Computed values

Q: What does r2SCAN+rVV10 give for trigonal ordered Cs₁.₅Rb₀.₅TeO₃ [P-3m1]?
A: The E above hull is 0.0 meV/atom, the crystal binding energy relative to isolated atoms is 3.78 eV/atom, the mass density is 4.66 g/cm3 and the spin-orbit-corrected formation energy per atom is -1.664 eV/atom.

Q: What does HSE06 give for triclinic C₁₄H₃₂N₆ [P-1]?
A: The calculated electronic band gap is 5.2 eV.